First-principles data

With LDA, we obtain for a (110)-oriented surface of D03-ordered AlFe3 (4.1 Å thick film) a work function of 4.90 eV. With PBEsol, we obtain for P substituting for Se in a sheet of FeSe (5.56% P) (remark: doubtful) a work function of 4.40 eV.